First-principles data

Formula, Case, Method, Remark, Result
low-density a-InGaZnO4 model with ρ = 5.53 g·cm⁻³, "O atom (neighbours Ga at 1.86 Å (which has 4 O), Zn at 1.88 Å (4 O), Zn at 1.98 Å (4 O)), pristine, quenched model 5, 1 eV broadening, energies calibrated against the measured ZnO peak", LAK with a full core hole on r2SCAN geometries, such values missed their lab check; a learned potential made the glass, onset of the O K-edge absorption (where the cross-section reaches 0.25 Mb) 532.00 eV; centroid of the O K-edge absorption (over 528 to 548 eV) 538.64 eV; peak energy of the O K-edge absorption (1st of 4 peaks) 534.0 eV; peak energy of the O K-edge absorption (2nd of 4 peaks) 536.0 eV; peak energy of the O K-edge absorption (3rd of 4 peaks) 539.3 eV; peak energy of the O K-edge absorption (4th of 4 peaks) 544.5 eV
amorphous In-Ga-Zn oxide (In:Ga:Zn = 2:1:3), "O atom (neighbours Zn at 1.92 Å (which has 4 O), Zn at 2.02 Å (4 O), In at 2.16 Å (5 O), Zn at 2.16 Å (4 O); 2.25 Å from the defect) at an O vacancy (charge 0; the missing O was bonded to 3 In and 1 Zn; nearest metals In at 1.9 Å, Zn at 2.3 Å, In at 2.4 Å, In at 2.5 Å and Zn at 2.8 Å), 1 eV broadening, energy scale calibrated to ZnO's measured peak", r2SCAN with half a core hole, such values missed their lab check; a learned potential made the glass; it may ionize in a larger cell, onset of the O K-edge absorption (where the cross-section reaches 0.25 Mb) 531.34 eV; centroid of the O K-edge absorption (over 528 to 548 eV) 538.45 eV; peak energy of the O K-edge absorption (1st of 4 peaks) 533.2 eV; peak energy of the O K-edge absorption (2nd of 4 peaks) 534.6 eV; peak energy of the O K-edge absorption (3rd of 4 peaks) 537.1 eV; peak energy of the O K-edge absorption (4th of 4 peaks) 538.8 eV
amorphous In-Ga-Zn oxide (In:Ga:Zn = 1:4:1), "O atom (neighbours Ga at 1.84 Å (which has 4 O), Ga at 1.87 Å (4 O), Ga at 1.88 Å (4 O); 2.55 Å from the defect) at an O vacancy (charge 0; the missing O was bonded to 3 Ga; nearest metals Ga at 1.4 Å, Ga at 1.7 Å, Ga at 2.4 Å, Ga at 3.5 Å and In at 3.6 Å), 1 eV broadening, energy scale calibrated to ZnO's measured peak", LAK with a full core hole on r2SCAN geometries, such values missed their lab check; a learned potential made the glass, onset of the O K-edge absorption (where the cross-section reaches 0.25 Mb) 533.19 eV; centroid of the O K-edge absorption (over 528 to 548 eV) 538.75 eV; peak energy of the O K-edge absorption (the only peak) 535.3 eV
non-crystalline Ga-Zn oxide of metal composition Ga:Zn = 1:2, "O atom (neighbours Zn at 1.95 Å (which has 4 O), Zn at 1.98 Å (4 O), Zn at 2.01 Å (4 O), Zn at 2.02 Å (3 O); 3.26 Å from the defect) at an O vacancy (charge 0; the missing O was bonded to 4 Zn; nearest metals Zn at 1.5 Å, Zn at 1.6 Å, Zn at 1.9 Å, Zn at 2.2 Å and Zn at 3.1 Å), broadening of 1 eV, energy axis shifted so the ZnO peak matches experiment", r2SCAN with half a core hole, such values missed their lab check; a learned potential made the glass, onset of the O K-edge absorption (where the cross-section reaches 0.25 Mb) 531.65 eV; centroid of the O K-edge absorption (over 528 to 548 eV) 538.64 eV; peak energy of the O K-edge absorption (1st of 2 peaks) 535.8 eV; peak energy of the O K-edge absorption (2nd of 2 peaks) 542.6 eV
amorphous In-Zn oxide (In:Zn = 1:3), "O atom (neighbours Zn at 1.92 Å (which has 4 O), Zn at 1.94 Å (4 O), Zn at 1.96 Å (4 O), Zn at 2.25 Å (5 O)), defect-free, quenched sample 5, rearranged to a lower form, 1 eV broadening, energy scale calibrated to ZnO's measured peak", r2SCAN with half a core hole, such values missed their lab check; a learned potential made the glass, onset of the O K-edge absorption (where the cross-section reaches 0.25 Mb) 531.72 eV; centroid of the O K-edge absorption (over 528 to 548 eV) 538.93 eV; peak energy of the O K-edge absorption (1st of 3 peaks) 535.0 eV; peak energy of the O K-edge absorption (2nd of 3 peaks) 541.6 eV; peak energy of the O K-edge absorption (3rd of 3 peaks) 546.8 eV
amorphous In-Zn oxide (In:Zn = 2:1), "O atom (neighbours Zn at 1.90 Å (which has 4 O), In at 2.10 Å (5 O), In at 2.15 Å (6 O)), defect-free, quenched sample 2, 1 eV broadening, energy scale calibrated to ZnO's measured peak", r2SCAN with half a core hole, such values missed their lab check; a learned potential made the glass, onset of the O K-edge absorption (where the cross-section reaches 0.25 Mb) 531.23 eV; centroid of the O K-edge absorption (over 528 to 548 eV) 538.08 eV; peak energy of the O K-edge absorption (1st of 2 peaks) 534.0 eV; peak energy of the O K-edge absorption (2nd of 2 peaks) 537.6 eV
non-crystalline In-Ga oxide of metal composition In:Ga = 1:2, "O atom (neighbours Ga at 1.88 Å (which has 4 O), Ga at 1.94 Å (4 O), In at 2.23 Å (6 O), In at 2.31 Å (6 O)), pristine, quenched model 3, 1 eV broadening, energies calibrated against the measured ZnO peak", r2SCAN with half a core hole, such values missed their lab check; a learned potential made the glass, onset of the O K-edge absorption (where the cross-section reaches 0.25 Mb) 533.03 eV; centroid of the O K-edge absorption (over 528 to 548 eV) 538.88 eV; peak energy of the O K-edge absorption (1st of 2 peaks) 534.6 eV; peak energy of the O K-edge absorption (2nd of 2 peaks) 537.4 eV
amorphous phase of In-Ga-Zn-O with 2:3:1 cation stoichiometry, "O atom (neighbours Ga at 1.85 Å (which has 4 O), Zn at 1.98 Å (5 O), In at 2.07 Å (4 O)), pristine, quenched model 2, 1 eV broadening, energies calibrated against the measured ZnO peak", LAK with a full core hole on r2SCAN geometries, such values missed their lab check; a learned potential made the glass, onset of the O K-edge absorption (where the cross-section reaches 0.25 Mb) 532.19 eV; centroid of the O K-edge absorption (over 528 to 548 eV) 538.31 eV; peak energy of the O K-edge absorption (1st of 3 peaks) 533.8 eV; peak energy of the O K-edge absorption (2nd of 3 peaks) 537.6 eV; peak energy of the O K-edge absorption (3rd of 3 peaks) 542.1 eV
non-crystalline Ga-Zn oxide of metal composition Ga:Zn = 1:5, "O atom (neighbours Zn at 1.94 Å (which has 4 O), Zn at 1.97 Å (4 O), Zn at 2.03 Å (4 O), Zn at 2.07 Å (5 O)), pristine, quenched model 4, 1 eV broadening, energies calibrated against the measured ZnO peak", r2SCAN with half a core hole, such values missed their lab check; a learned potential made the glass, onset of the O K-edge absorption (where the cross-section reaches 0.25 Mb) 531.87 eV; centroid of the O K-edge absorption (over 528 to 548 eV) 538.74 eV; peak energy of the O K-edge absorption (1st of 3 peaks) 535.2 eV; peak energy of the O K-edge absorption (2nd of 3 peaks) 537.7 eV; peak energy of the O K-edge absorption (3rd of 3 peaks) 541.9 eV
non-crystalline In-Ga oxide of metal composition In:Ga = 2:1, "O atom (neighbours Ga at 1.85 Å (which has 4 O), In at 2.08 Å (4 O), In at 2.16 Å (6 O)), pristine, quenched model 6, 1 eV broadening, energies calibrated against the measured ZnO peak", r2SCAN with a full core hole, such values missed their lab check; a learned potential made the glass, onset of the O K-edge absorption (where the cross-section reaches 0.25 Mb) 531.97 eV; centroid of the O K-edge absorption (over 528 to 548 eV) 538.15 eV; peak energy of the O K-edge absorption (1st of 3 peaks) 534.5 eV; peak energy of the O K-edge absorption (2nd of 3 peaks) 536.6 eV; peak energy of the O K-edge absorption (3rd of 3 peaks) 538.3 eV
amorphous phase of In-Ga-Zn-O with 1:3:2 cation stoichiometry, "O atom (neighbours Ga at 1.83 Å (which has 4 O), Zn at 2.03 Å (4 O), Zn at 2.06 Å (4 O), In at 2.30 Å (6 O)), pristine, quenched model 5, 1 eV broadening, energies calibrated against the measured ZnO peak", r2SCAN with a full core hole, such values missed their lab check; a learned potential made the glass, onset of the O K-edge absorption (where the cross-section reaches 0.25 Mb) 532.52 eV; centroid of the O K-edge absorption (over 528 to 548 eV) 538.32 eV; peak energy of the O K-edge absorption (1st of 3 peaks) 535.0 eV; peak energy of the O K-edge absorption (2nd of 3 peaks) 539.5 eV; peak energy of the O K-edge absorption (3rd of 3 peaks) 544.7 eV
non-crystalline Ga-Zn oxide of metal composition Ga:Zn = 2:1, "O atom (neighbours Ga at 1.89 Å (which has 3 O), Ga at 1.89 Å (4 O), Zn at 1.95 Å (4 O); 3.06 Å from the defect) at an O vacancy (charge 0; the missing O was bonded to 3 Ga; nearest metals Ga at 1.3 Å, Ga at 1.8 Å, Ga at 2.9 Å, Zn at 3.4 Å and Ga at 3.5 Å), broadening of 1 eV, energy axis shifted so the ZnO peak matches experiment", r2SCAN with half a core hole, such values missed their lab check; a learned potential made the glass; includes a lasting rearrangement of the glass, onset of the O K-edge absorption (where the cross-section reaches 0.25 Mb) 532.49 eV; centroid of the O K-edge absorption (over 528 to 548 eV) 539.26 eV; peak energy of the O K-edge absorption (1st of 4 peaks) 534.5 eV; peak energy of the O K-edge absorption (2nd of 4 peaks) 539.2 eV; peak energy of the O K-edge absorption (3rd of 4 peaks) 543.5 eV; peak energy of the O K-edge absorption (4th of 4 peaks) 546.1 eV
non-crystalline In-Ga oxide of metal composition In:Ga = 1:5, "O atom (neighbours Ga at 1.94 Å (which has 3 O), Ga at 1.94 Å (5 O), In at 2.12 Å (6 O); 3.54 Å from the defect) at an O vacancy (charge 0; the missing O was bonded to 3 Ga; nearest metals Ga at 1.9 Å, Ga at 2.2 Å, Ga at 2.4 Å, Ga at 2.6 Å and Ga at 3.9 Å), broadening of 1 eV, energy axis shifted so the ZnO peak matches experiment", LAK with a full core hole on r2SCAN geometries, such values missed their lab check; a learned potential made the glass, onset of the O K-edge absorption (where the cross-section reaches 0.25 Mb) 531.60 eV; centroid of the O K-edge absorption (over 528 to 548 eV) 538.63 eV; peak energy of the O K-edge absorption (1st of 3 peaks) 533.4 eV; peak energy of the O K-edge absorption (2nd of 3 peaks) 537.0 eV; peak energy of the O K-edge absorption (3rd of 3 peaks) 539.6 eV
amorphous phase of In-Ga-Zn-O with 3:1:2 cation stoichiometry, "O atom (neighbours In at 2.12 Å (which has 5 O), Zn at 2.15 Å (4 O), In at 2.17 Å (6 O), In at 2.29 Å (6 O)), pristine, quenched model 6, 1 eV broadening, energies calibrated against the measured ZnO peak", LAK with a full core hole on r2SCAN geometries, such values missed their lab check; a learned potential made the glass, onset of the O K-edge absorption (where the cross-section reaches 0.25 Mb) 531.47 eV; centroid of the O K-edge absorption (over 528 to 548 eV) 538.13 eV; peak energy of the O K-edge absorption (1st of 2 peaks) 532.9 eV; peak energy of the O K-edge absorption (2nd of 2 peaks) 539.4 eV
amorphous In-Ga-Zn oxide (In:Ga:Zn = 3:1:1), "O atom (neighbours Ga at 1.82 Å (which has 5 O), Zn at 1.95 Å (5 O), In at 2.21 Å (6 O)), defect-free, quenched sample 7, 1 eV broadening, energy scale calibrated to ZnO's measured peak", LAK with a full core hole on r2SCAN geometries, such values missed their lab check; a learned potential made the glass, onset of the O K-edge absorption (where the cross-section reaches 0.25 Mb) 531.92 eV; centroid of the O K-edge absorption (over 528 to 548 eV) 538.72 eV; peak energy of the O K-edge absorption (1st of 3 peaks) 534.4 eV; peak energy of the O K-edge absorption (2nd of 3 peaks) 538.0 eV; peak energy of the O K-edge absorption (3rd of 3 peaks) 542.5 eV
non-crystalline Ga-Zn oxide of metal composition Ga:Zn = 5:1, "O atom (of a hydroxyl; neighbours Ga at 2.06 Å (which has 6 O), Zn at 2.07 Å (4 O), Ga at 2.25 Å (5 O); H at 0.971 Å; 0.97 Å from the defect) at interstitial H (charge +1; as a hydroxyl; nearest metals Ga at 2.3 Å, Zn at 2.3 Å, Ga at 2.6 Å, Ga at 2.7 Å and Ga at 2.8 Å), broadening of 1 eV, energy axis shifted so the ZnO peak matches experiment", r2SCAN with a full core hole, such values missed their lab check; a learned potential made the glass; includes a lasting rearrangement of the glass, onset of the O K-edge absorption (where the cross-section reaches 0.25 Mb) 533.55 eV; centroid of the O K-edge absorption (over 528 to 548 eV) 539.30 eV; peak energy of the O K-edge absorption (1st of 2 peaks) 535.6 eV; peak energy of the O K-edge absorption (2nd of 2 peaks) 540.2 eV
amorphous phase of In-Ga-Zn-O with 2:1:1 cation stoichiometry, "O atom (neighbours Ga at 1.86 Å (which has 5 O), Ga at 1.88 Å (5 O), Zn at 2.10 Å (4 O), In at 2.14 Å (6 O)), pristine, quenched model 8, 1 eV broadening, energies calibrated against the measured ZnO peak", LAK with a full core hole on r2SCAN geometries, such values missed their lab check; a learned potential made the glass, onset of the O K-edge absorption (where the cross-section reaches 0.25 Mb) 533.04 eV; centroid of the O K-edge absorption (over 528 to 548 eV) 538.89 eV; peak energy of the O K-edge absorption (1st of 2 peaks) 535.0 eV; peak energy of the O K-edge absorption (2nd of 2 peaks) 537.7 eV
amorphous phase of In-Ga-Zn-O with 1:1:2 cation stoichiometry, "O atom (neighbours Ga at 1.87 Å (which has 4 O), Zn at 2.06 Å (5 O), In at 2.08 Å (5 O), Zn at 2.31 Å (5 O)), pristine, quenched model 8, 1 eV broadening, energies calibrated against the measured ZnO peak", r2SCAN with a full core hole, such values missed their lab check; a learned potential made the glass, onset of the O K-edge absorption (where the cross-section reaches 0.25 Mb) 531.72 eV; centroid of the O K-edge absorption (over 528 to 548 eV) 538.42 eV; peak energy of the O K-edge absorption (1st of 4 peaks) 533.1 eV; peak energy of the O K-edge absorption (2nd of 4 peaks) 537.1 eV; peak energy of the O K-edge absorption (3rd of 4 peaks) 541.5 eV; peak energy of the O K-edge absorption (4th of 4 peaks) 545.9 eV
amorphous phase of In-Ga-Zn-O with 2:2:1 cation stoichiometry, "mean spectrum of 8 random O atoms, pristine, quenched model 8, 1 eV broadening, energies calibrated against the measured ZnO peak", LAK with a full core hole on r2SCAN geometries, such values missed their lab check; a learned potential made the glass, onset of the O K-edge absorption (where the cross-section reaches 0.25 Mb) 532.06 eV; centroid of the O K-edge absorption (over 528 to 548 eV) 538.53 eV; peak energy of the O K-edge absorption (1st of 2 peaks) 533.9 eV; peak energy of the O K-edge absorption (2nd of 2 peaks) 538.2 eV